Simulation summary

1. NaMgScWO6 (P21): r²SCAN elastic shear modulus 80 GPa, E 203 GPa
2. GaF3 (R-3c): r²SCAN elastic shear modulus 51 GPa, E 110 GPa